{"formula": "Hf2MoSb", "sg": "P4/mmm", "xc": "r2SCAN meta-GGA", "mean Bader effective charge QB of Hf [e]": 1.09, "mean Bader effective charge QB of Mo [e]": -0.94, "mean Bader effective charge QB of Sb [e]": -1.24}
{"formula": "Tl3Sc2VSe6", "sg": "C2/m", "xc": "r²SCAN+rVV10", "mean Bader effective charge QB of Tl [e]": 0.57, "mean Bader effective charge QB of Sc [e]": 1.79, "mean Bader effective charge QB of V [e]": 1.42, "mean Bader effective charge QB of Se [e]": -1.12}
{"formula": "Mn3RhPt12", "sg": "P4/mmm", "xc": "r2SCAN meta-GGA", "mean Bader effective charge QB of Mn [e]": 1.13, "mean Bader effective charge QB of Rh [e]": 0.31, "mean Bader effective charge QB of Pt [e]": -0.31}
{"formula": "RbZnAuSe₂", "sg": "Cmme, No. 67", "xc": "r²SCAN+rVV10", "mean Bader effective charge QB of Rb [e]": 0.83, "mean Bader effective charge QB of Zn [e]": 0.79, "mean Bader effective charge QB of Au [e]": -0.08, "mean Bader effective charge QB of Se [e]": -0.77}
{"formula": "NiInHfTe₃", "sg": "P2₁/m, No. 11", "xc": "r²SCAN+rVV10", "mean Bader effective charge QB of Ni [e]": -0.06, "mean Bader effective charge QB of In [e]": 0.61, "mean Bader effective charge QB of Hf [e]": 1.73, "mean Bader effective charge QB of Te [e]": -0.76}
{"formula": "U2SiO8·2H2O", "sg": "Fddd", "xc": "r2SCAN meta-GGA", "mean Bader effective charge QB of U [e]": 3.10, "mean Bader effective charge QB of H [e]": 0.65, "mean Bader effective charge QB of Si [e]": 3.31, "mean Bader effective charge QB of O [e]": -1.21}
{"formula": "Mg₈Pd₂Al", "sg": "C2/m, No. 12", "xc": "r2SCAN meta-GGA", "mean Bader effective charge QB of Mg [e]": 1.34, "mean Bader effective charge QB of Pd [e]": -3.85, "mean Bader effective charge QB of Al [e]": -3.06}
{"formula": "V₆PdPt", "sg": "Pm3̄, No. 200", "xc": "r2SCAN meta-GGA", "mean Bader effective charge QB of V [e]": 0.69, "mean Bader effective charge QB of Pd [e]": -1.84, "mean Bader effective charge QB of Pt [e]": -2.32}